Computed values

Within rVV10, Sn3MgO4 (space group P4mm) is found to have a formation energy per atom of -1.7 eV per atom. Al8C3Ge3 (space group C2/m) (at the lattice parameters of Al8C3Si3) was studied in r2SCAN meta-GGA, where its average DOS within approximately ±0.4 eV of the Fermi level equals 0.194 states/eV per atom. Within DFT (PBE), CuAu-I Ga0.5Al0.5As (-2% (001) biaxial strain) is found to have a strain component in the direction normal to (001) of 1.776 %. Within HSE06@PBE, In2GaAlS6 (space group P-6m2) is found to have a computed lowest direct bandgap of 1.032 eV. Ba3Ca (space group P63/mmc) was studied in r2SCAN meta-GGA, where its average DOS within approximately ±0.2 eV of the Fermi level equals 1.667 states/eV per atom. Within DFT (PBE), trigonal Ti2C (space group R-3m) is found to have a length of lattice vector a of 3.086 Å, a c of 14.49 Å, a theoretical density of 4.490 g/cc and an avg. NN distance rNN of 2.116 Å. In2Ga3P5 (space group R3m) was studied in PET-OMAD-S (machine-learned potential), where its incompressibility equals 71 GPa. NaLaTi2O6 (space group P4/mmm) (-1% (110) biaxial strain) was studied in r2SCAN meta-GGA, where its E_strained − E_unstrained equals 2.986 meV per atom and its average in-plane normal stress (+ tensile, − compressive) equals -3.935 GPa. Within MS2, TaCr4C5 (space group R-3m) is found to have an average DOS within approximately ±0.2 eV of the Fermi level of 0.760 states/eV per atom. Within LDA+U, BaCr2Bi2O (space group P4/mmm) is found to have a total magnetic moment per atom of 1.1 μ_B/atom. Cd4Hg2S5Te (space group P3m1) was studied in Stillinger-Weber (force field), where its lowest zone-center optical phonon frequency (negative if imaginary) equals 30.32 cm⁻¹. Within DFT (PBEsol), fcc Cu (+0.8% (001) biaxial strain) is found to have an average DOS within approximately ±0.2 eV of the Fermi level of 0.296 states/eV per atom, a mean Fermi velocity ⟨vF⟩ of 10.97 10⁵ m/s, an E_strained − E_unstrained of 0.602 meV per atom and an average in-plane normal stress (+ tensile, − compressive) of 1.009 GPa.